Simulation summary

Calculations on the initial uptake of tricarbonyl(trimethylenemethane)ruthenium after the inhibitor 3-hexyne (100 Pa; a layer with a one-molecule gap in each cell wherever it stays) on clean ruthenium (0001) versus OH-terminated amorphous HfO₂ (6.7 OH/nm²) (p_precursor = 10 Pa) with transition-state theory on optB88-vdW//r²SCAN+rVV10 (no better than guessing on published processes) (remark: r2SCAN+rVV10 missed its lab check on sticking probabilities; first steps on ideal surfaces, not a film's selectivity; one patch of a glass that a learned potential made; the limits are for a further step that takes 1 s or no time; this approach missed its lab check on selectivity; uptake on Ru(0001) is rough) yield a minimum log10 ratio of the uptake rate on Ru(0001) to that on HfO₂ at 150 °C of -5.6, a minimum log10 ratio of the uptake rate on Ru(0001) to that on HfO₂ at 250 °C of -4.4, a minimum log10 ratio of the uptake rate on Ru(0001) to that on HfO₂ at 350 °C of -3.6, an upper limit of log10(R_Ru(0001)/R_HfO₂) for uptake at 150 °C of -3.7, an upper limit of log10(R_Ru(0001)/R_HfO₂) for uptake at 250 °C of -2.4 and an upper limit of log10(R_Ru(0001)/R_HfO₂) for uptake at 350 °C of -2.1.